1. surface reaction OCCHCO_ads → CHCO_ads + CO_ads over Ru(10-11): rev-vdW-DF2 (remark: not checked against measurements) reaction energy relative to isolated adsorbed species, without coadsorbate interactions -0.33 eV
2. rhodium (111) surface with a quarter of its top-layer atoms replaced by tungsten: r2SCAN+rVV10 (remark: the slab's magnetism may be an artefact; the added element's arrangement is assumed) electron work function 5.31 eV
3. a-GaZnO (Ga:Zn = 2:1), O atom (neighbours Ga at 1.84 Å (which has 4 O), Ga at 1.89 Å (3 O), Ga at 2.06 Å (5 O); 2.91 Å from the defect) at an O vacancy (charge +1; the missing O was bonded to 2 Ga and 1 Zn; nearest metals Zn at 1.6 Å, Ga at 1.7 Å, Ga at 2.7 Å, Ga at 3.2 Å and Ga at 3.5 Å): LAK on r2SCAN geometries (remark: not checked against measurements; a learned potential made the glass; this form is never the stable one in HSE06) ¹⁷O isotropic hyperfine coupling constant -33.6 MHz, principal ¹⁷O HFCC (smallest in magnitude) -16.8 MHz, intermediate-magnitude ¹⁷O A-tensor principal component -17.2 MHz, largest-magnitude principal component of the oxygen-17 hyperfine interaction -66.9 MHz
4. threefold-coordinated Si atom with one dangling bond and three O neighbours, near the interface between SiO2 and Si0.75Ge0.25(001) strained to the Si lattice, 3.6 Å into the amorphous SiO2 from interface 2, total charge 0, reaction: Si-Cl + H2O → Si-OH + HCl: r2SCAN + harmonic transition-state theory (remark: one path at one site in one model; only H's modes are counted, with one too many at the saddle; no tunnelling; not checked against measurements) reverse H/D kinetic isotope effect at 125 °C 0.4, reverse H/D kinetic isotope effect at 400 °C 0.6